First-principles data

Zr-Ta-Ni compound Zr5TaNi6 (Amm2, orthorhombic) by r²SCAN → transport spin polarization (negative if minority spins dominate) 0.00 %, lowest intraband plasma frequency over all polarization directions 2.58 eV, max. eigenvalue of the ωp tensor 3.12 eV, resistivity × mean free path (ρλ) 19.9 10⁻¹⁶ Ω m², ρ × λ (best axis) 16.2 10⁻¹⁶ Ω m², ρλ figure of merit along the least favorable axis 25.6 10⁻¹⁶ Ω m²
Th-Ni-Ir compound ThNi2Ir3 (P6/mmm, hexagonal) by r²SCAN → transport spin polarization (negative if minority spins dominate) 0.00 %, lowest intraband plasma frequency over all polarization directions 4.29 eV, max. eigenvalue of the ωp tensor 4.44 eV, resistivity × mean free path (ρλ) 11.7 10⁻¹⁶ Ω m², ρ × λ (best axis) 10.4 10⁻¹⁶ Ω m², ρλ figure of merit along the least favorable axis 12.5 10⁻¹⁶ Ω m²
Ti-Ta-Al compound TiTaAl2 (I4/mmm, tetragonal) by r²SCAN → transport spin polarization (negative if minority spins dominate) 0.00 %, lowest intraband plasma frequency over all polarization directions 5.03 eV, max. eigenvalue of the ωp tensor 5.05 eV, resistivity × mean free path (ρλ) 11.3 10⁻¹⁶ Ω m², ρ × λ (best axis) 11.2 10⁻¹⁶ Ω m², ρλ figure of merit along the least favorable axis 11.5 10⁻¹⁶ Ω m²
ScNi4Zn (F-43m) by r²SCAN → transport spin polarization (negative if minority spins dominate) 0.00 %, lowest intraband plasma frequency over all polarization directions 4.02 eV, max. eigenvalue of the ωp tensor 4.02 eV, resistivity × mean free path (ρλ) 11.5 10⁻¹⁶ Ω m², ρ × λ (best axis) 11.5 10⁻¹⁶ Ω m², ρλ figure of merit along the least favorable axis 11.5 10⁻¹⁶ Ω m²
manganese aluminum (I41/amd, tetragonal) by r²SCAN → transport spin polarization (negative if minority spins dominate) 54 %, lowest intraband plasma frequency over all polarization directions 3.52 eV, max. eigenvalue of the ωp tensor 5.09 eV, resistivity × mean free path (ρλ) 15.5 10⁻¹⁶ Ω m², ρ × λ (best axis) 14.1 10⁻¹⁶ Ω m², ρλ figure of merit along the least favorable axis 19.3 10⁻¹⁶ Ω m²
ReIr2 (Pnma) by r²SCAN → transport spin polarization (negative if minority spins dominate) 0.00 %, lowest intraband plasma frequency over all polarization directions 3.97 eV, max. eigenvalue of the ωp tensor 5.41 eV, resistivity × mean free path (ρλ) 8.5 10⁻¹⁶ Ω m², ρ × λ (best axis) 6.3 10⁻¹⁶ Ω m², ρλ figure of merit along the least favorable axis 13.6 10⁻¹⁶ Ω m²
Ta-W-Ni compound Ta3WNi2 (Fmm2, orthorhombic) by r²SCAN → transport spin polarization (negative if minority spins dominate) 0.00 %, lowest intraband plasma frequency over all polarization directions 3.12 eV, max. eigenvalue of the ωp tensor 3.69 eV, resistivity × mean free path (ρλ) 14.0 10⁻¹⁶ Ω m², ρ × λ (best axis) 12.5 10⁻¹⁶ Ω m², ρλ figure of merit along the least favorable axis 15.8 10⁻¹⁶ Ω m²
B2 NiAl (Pm-3m) by r²SCAN → transport spin polarization (negative if minority spins dominate) 0.00 %, lowest intraband plasma frequency over all polarization directions 7.34 eV, max. eigenvalue of the ωp tensor 7.34 eV, resistivity × mean free path (ρλ) 7.3 10⁻¹⁶ Ω m², ρ × λ (best axis) 7.3 10⁻¹⁶ Ω m², ρλ figure of merit along the least favorable axis 7.3 10⁻¹⁶ Ω m²
yttrium ruthenium silicide YRu2Si2 (I4/mmm, tetragonal) by r²SCAN → transport spin polarization (negative if minority spins dominate) 0.00 %, lowest intraband plasma frequency over all polarization directions 4.25 eV, max. eigenvalue of the ωp tensor 5.55 eV, resistivity × mean free path (ρλ) 13.4 10⁻¹⁶ Ω m², ρ × λ (best axis) 9.9 10⁻¹⁶ Ω m², ρλ figure of merit along the least favorable axis 16.2 10⁻¹⁶ Ω m²
NiRu3Al4 (P4/mmm) by r²SCAN → transport spin polarization (negative if minority spins dominate) 0.00 %, lowest intraband plasma frequency over all polarization directions 4.97 eV, max. eigenvalue of the ωp tensor 4.99 eV, resistivity × mean free path (ρλ) 11.6 10⁻¹⁶ Ω m², ρ × λ (best axis) 11.6 10⁻¹⁶ Ω m², ρλ figure of merit along the least favorable axis 11.6 10⁻¹⁶ Ω m²
W-Tc-Ir compound WTcIr2 (Ama2, orthorhombic) by r²SCAN → transport spin polarization (negative if minority spins dominate) 0.00 %, lowest intraband plasma frequency over all polarization directions 3.64 eV, max. eigenvalue of the ωp tensor 4.37 eV, resistivity × mean free path (ρλ) 14.8 10⁻¹⁶ Ω m², ρ × λ (best axis) 12.0 10⁻¹⁶ Ω m², ρλ figure of merit along the least favorable axis 17.5 10⁻¹⁶ Ω m²
Fe2Co3Ga (P-3m1) by r²SCAN → transport spin polarization (negative if minority spins dominate) 100 %, lowest intraband plasma frequency over all polarization directions 4.85 eV, max. eigenvalue of the ωp tensor 5.62 eV, resistivity × mean free path (ρλ) 15.0 10⁻¹⁶ Ω m², ρ × λ (best axis) 13.8 10⁻¹⁶ Ω m², ρλ figure of merit along the least favorable axis 17.9 10⁻¹⁶ Ω m²
Nb-Ni compound NbNi (R-3m, rhombohedral) by r²SCAN → transport spin polarization (negative if minority spins dominate) 16 %, lowest intraband plasma frequency over all polarization directions 1.79 eV, max. eigenvalue of the ωp tensor 2.18 eV, resistivity × mean free path (ρλ) 21.0 10⁻¹⁶ Ω m², ρ × λ (best axis) 18.9 10⁻¹⁶ Ω m², ρλ figure of merit along the least favorable axis 26.7 10⁻¹⁶ Ω m²
Co-Be-Al compound Co3BeAl2 (P-3m1, trigonal) by r²SCAN → transport spin polarization (negative if minority spins dominate) 0.00 %, lowest intraband plasma frequency over all polarization directions 4.94 eV, max. eigenvalue of the ωp tensor 5.10 eV, resistivity × mean free path (ρλ) 12.3 10⁻¹⁶ Ω m², ρ × λ (best axis) 12.2 10⁻¹⁶ Ω m², ρλ figure of merit along the least favorable axis 12.5 10⁻¹⁶ Ω m²
La-Ni-Al compound LaNi2Al3 (P6/mmm, hexagonal) by r²SCAN → transport spin polarization (negative if minority spins dominate) 0.00 %, lowest intraband plasma frequency over all polarization directions 4.79 eV, max. eigenvalue of the ωp tensor 4.97 eV, resistivity × mean free path (ρλ) 11.3 10⁻¹⁶ Ω m², ρ × λ (best axis) 10.9 10⁻¹⁶ Ω m², ρλ figure of merit along the least favorable axis 12.3 10⁻¹⁶ Ω m²
Os-Al compound Os2Al3 (I4/mmm, tetragonal) by r²SCAN → transport spin polarization (negative if minority spins dominate) 0.00 %, lowest intraband plasma frequency over all polarization directions 2.54 eV, max. eigenvalue of the ωp tensor 5.15 eV, resistivity × mean free path (ρλ) 16.0 10⁻¹⁶ Ω m², ρ × λ (best axis) 12.3 10⁻¹⁶ Ω m², ρλ figure of merit along the least favorable axis 40.7 10⁻¹⁶ Ω m²